DFT results

formula & symmetry & case & theory & remark & result \\
\hline
orthorhombic Li$_7$Sn$_2$ & Cmmm, no. 65 & r²SCAN geometry, c < a < b setting & LAK + Boltzmann transport with a constant mean free path & the same calculation in r2SCAN missed its lab check; a component's sign depends on the scattering that is assumed; so anisotropic that a polycrystal's value can lie far from the mean & ordinary Hall effect (OHE) coefficient in a weak a-axis magnetic field at 295 K (negative for electrons) 0.223 ×10⁻¹⁰ m³/C; 295 K ordinary Hall coeff. (low field, B along b, − for electrons, + for holes) -4.23 ×10⁻¹⁰ m³/C; low-field ordinary Hall coeff. (295 K, B ∥ c, n-type negative) -8.07 ×10⁻¹⁰ m³/C; orientationally averaged weak-field ordinary Hall coefficient at 295 K -4.02 ×10⁻¹⁰ m³/C \\
orthorhombic CaNiGa$_2$ & Cmcm, no. 63 & r2SCAN-optimized geometry with lattice parameters a < c < b & PBEsol + Boltzmann transport with a constant mean free path & the same calculation in r2SCAN missed its lab check & ordinary Hall effect (OHE) coefficient in a weak a-axis magnetic field at 295 K (negative for electrons) -0.288 ×10⁻¹⁰ m³/C; 295 K ordinary Hall coeff. (low field, B along b, − for electrons, + for holes) 2.70 ×10⁻¹⁰ m³/C; low-field ordinary Hall coeff. (295 K, B ∥ c, n-type negative) -0.782 ×10⁻¹⁰ m³/C; orientationally averaged weak-field ordinary Hall coefficient at 295 K 0.544 ×10⁻¹⁰ m³/C \\
hexagonal SrHgPb & P6$_3$mc, no. 186 & r2SCAN-relaxed structure & PBEsol + Boltzmann transport with a constant mean free path & the same calculation in r2SCAN missed its lab check & ordinary Hall effect (OHE) coefficient in a weak a-axis magnetic field at 295 K (negative for electrons) -46.3 ×10⁻¹⁰ m³/C; low-field ordinary Hall coeff. (295 K, B ∥ c, n-type negative) -24.3 ×10⁻¹⁰ m³/C; orientationally averaged weak-field ordinary Hall coefficient at 295 K -38.9 ×10⁻¹⁰ m³/C \\
LaPt5 & P6/mmm & r2SCAN structure & PBEsol + Boltzmann transport with a constant relaxation time & the same calculation in r2SCAN missed its lab check on Hall coefficients for a constant mean free path; so anisotropic that a polycrystal's value can lie far from the mean & ordinary Hall effect (OHE) coefficient in a weak a-axis magnetic field at 295 K (negative for electrons) 0.607 ×10⁻¹⁰ m³/C; low-field ordinary Hall coeff. (295 K, B ∥ c, n-type negative) 2.97 ×10⁻¹⁰ m³/C; orientationally averaged weak-field ordinary Hall coefficient at 295 K 1.39 ×10⁻¹⁰ m³/C \\
ZrOs & Pm-3m & - & RPBE + Boltzmann transport with electron-phonon scattering & the same calculation in r2SCAN missed its lab check on Hall coefficients for a constant mean free path & 295 K ordinary Hall coeff. (low field, − for electrons, + for holes) 12.0 ×10⁻¹⁰ m³/C; 295 K carrier Hall mobility (phonon scattering only) 270 cm²/Vs \\
Pd5SnP & P4/mmm & r2SCAN structure & r2SCAN + Boltzmann transport with a constant mean free path & this method missed its lab check; the mean Hall coefficient's sign depends on the scattering that is assumed & ordinary Hall effect (OHE) coefficient in a weak a-axis magnetic field at 295 K (negative for electrons) -0.966 ×10⁻¹⁰ m³/C; low-field ordinary Hall coeff. (295 K, B ∥ c, n-type negative) -2.97 ×10⁻¹⁰ m³/C; orientationally averaged weak-field ordinary Hall coefficient at 295 K -1.63 ×10⁻¹⁰ m³/C \\
orthorhombic LiCa$_2$Si$_3$ & Pnnm, no. 58 & r²SCAN geometry, c < a < b setting & HSE06 + Boltzmann transport with a constant relaxation time & the same calculation in r2SCAN missed its lab check on Hall coefficients for a constant mean free path; so anisotropic that a polycrystal's value can lie far from the mean; numerically unsure, as it hardly conducts in one direction & ordinary Hall effect (OHE) coefficient in a weak a-axis magnetic field at 295 K (negative for electrons) 5.43 ×10⁻¹⁰ m³/C; 295 K ordinary Hall coeff. (low field, B along b, − for electrons, + for holes) 11.6 ×10⁻¹⁰ m³/C; low-field ordinary Hall coeff. (295 K, B ∥ c, n-type negative) 14.9 ×10⁻¹⁰ m³/C; orientationally averaged weak-field ordinary Hall coefficient at 295 K 10.6 ×10⁻¹⁰ m³/C \\
SrNiGe & Pnma & r2SCAN structure, axes b < a < c & PBEsol + Boltzmann transport with a constant mean free path & the same calculation in r2SCAN missed its lab check; so anisotropic that a polycrystal's value can lie far from the mean & ordinary Hall effect (OHE) coefficient in a weak a-axis magnetic field at 295 K (negative for electrons) -2.06 ×10⁻¹⁰ m³/C; 295 K ordinary Hall coeff. (low field, B along b, − for electrons, + for holes) -3.31 ×10⁻¹⁰ m³/C; low-field ordinary Hall coeff. (295 K, B ∥ c, n-type negative) -4.37 ×10⁻¹⁰ m³/C; orientationally averaged weak-field ordinary Hall coefficient at 295 K -3.25 ×10⁻¹⁰ m³/C \\